Computed values

Task: estimate the PBEsol ΔSCF on r2SCAN+rVV10 geometries result for an N atom (bonded to 2 C and Zr, and to Ir of the surface; one of 2 alike) of intact adsorbed Zr(NMe2)4 on Ir(111), with a quarter layer of O in fcc hollows (2×2) (coverage 0.98 per nm²) (remark: its lab check passed, but had no case like this).
Answer: core-level N 1s binding energy (from the Fermi level, calibrated to one measured line) 397.98 eV